Calculated properties

clean ruthenium (0001) surface, ordered monolayer of the sulfonic acid C10H5F17O3S (R-SO3H → RSO3* + ½ H2, R = 1H,1H,2H,2H-perfluorodecyl), 3.17 molecules per nm², 2 per cell
functional: r2SCAN+rVV10 on rev-vdW-DF2 geometries
remark: not checked against measurements
per-molecule reaction energy ΔE_r (from the uncoated surface and gaseous reactant, ΔE_r < 0 favorable): -2.96 eV
substrate work function before coating: 5.18 eV

clean wurtzite ZnO(10-10), ordered monolayer of the carboxylic acid C13H26O2 (R-COOH → RCOO* + H*, R = dodecyl, H* on a surface anion), 2.98 molecules per nm², 1 per cell
functional: r2SCAN+rVV10 on rev-vdW-DF2 geometries
remark: not checked against measurements
per-molecule reaction energy ΔE_r (from the uncoated surface and gaseous reactant, ΔE_r < 0 favorable): -3.41 eV